crystal; symmetry; method; result
Na4La3NpTe8; R-3m; r²SCAN+rVV10; neptunium site moment 3.83 Bohr magnetons
HfTaCo4; F-43m; DFT (r2SCAN); "hafnium site moment -0.16 Bohr magnetons; tantalum site moment -0.11 Bohr magnetons; cobalt site moment 1.40 Bohr magnetons"
Fe5Al3; Im-3m; DFT (r2SCAN); aluminum site moment -0.10 Bohr magnetons
K₃CrPu₂S₆; C2/m; DFT (r2SCAN); "chromium site moment 2.99 Bohr magnetons; plutonium site moment 4.72 Bohr magnetons"
AmCmZr₂O₇; Imma; DFT (r2SCAN); "americium site moment -5.40 Bohr magnetons; Cm local moment m_Cm 6.38 Bohr magnetons"
CoTa₂F₁₂; P1̄; r²SCAN+U+rVV10; cobalt site moment 2.65 Bohr magnetons
Rb₂EuGaSi₄O₁₂; C2/c; DFT (r2SCAN); europium site moment 5.93 Bohr magnetons
CsCo₂PdBr₈; R3̄; r²SCAN+U+rVV10; "cobalt site moment 2.54 Bohr magnetons; palladium site moment -0.47 Bohr magnetons"
RbLiVCl₆; P312; r²SCAN+U+rVV10; vanadium site moment 1.00 Bohr magnetons
CaVSi2O7; C2; r²SCAN+U; vanadium site moment 0.81 Bohr magnetons
NiRh₃Ga; Cmcm; DFT (r2SCAN); nickel site moment 0.81 Bohr magnetons
NaLi2PuBr6; R3; r²SCAN+rVV10; plutonium site moment 4.80 Bohr magnetons
CePuH₂Br₄; P6̄m2; r²SCAN+rVV10; "cerium site moment 0.92 Bohr magnetons; plutonium site moment 4.34 Bohr magnetons"
EuSbBS₄; Pnma; DFT (r2SCAN); europium site moment 6.85 Bohr magnetons
MgNpCl₆; R3̄; r²SCAN+rVV10; neptunium site moment 2.87 Bohr magnetons
RbAgPu₂S₄; Cmcm; r²SCAN+rVV10; plutonium site moment 4.74 Bohr magnetons